1. Hf2Zn3Ga (space group Fmmm): DFT (r2SCAN) N_5d(E_F) of Hf in states/(eV·Hf atom) 0.86, N_3d(E_F) of Zn in states/(eV·Zn atom) 0.017, N_4s(E_F) of Ga in states/(eV·Ga atom) 0.005, N_4p(E_F) of Ga in states/(eV·Ga atom) 0.12
2. BaAgIn (space group C2/m): DFT (r2SCAN) n(Ba 5p) per atom summed over filled states 6.0, E_F-referenced center of mass of the occupied Ba 5p partial DOS -14.04 eV, n(Ag 4d) per atom summed over filled states 9.9, E_F-referenced center of mass of the occupied Ag 4d partial DOS -4.74 eV, n(In 5s) per atom summed over filled states 1.5, E_F-referenced center of mass of the occupied In 5s partial DOS -5.29 eV
3. ordered MgIn₀.₂₅Ga₀.₇₅ (space group P4/mmm, #123): DFT (r2SCAN) width of the hyperbolic region 0.00 eV, avg. Im ε_inter for λ from 800 to 2500 nm 18
4. Ag₂TlICl₆ (space group P1, #1): r2SCAN+rVV10 average Tl Bader charge 1.35 e, average Ag Bader charge 0.61 e, average I Bader charge 0.44 e, average Cl Bader charge -0.50 e